First-principles data

When SnBiScTe4 in R3m is calculated with PBEsol, the hole mass (harmonic mean over directions) is 0.322 m_e.
We ran PBE+D3(BJ) on Zn2PCl in P3m1 (-1.2% biaxial strain in the (0001) plane) and found that its volume is 21.7 Å³ per atom.
We ran RPBE on CdScInO4 in R3m (uniaxial ε_[0001] = +3%, ε⊥ = 0) and found that its mean electron mass is 0.24 electron masses.
We ran PBE on ordered Sn0.25Si0.75O2 in C2/m and found that its mean electron mass is 0.35 electron masses.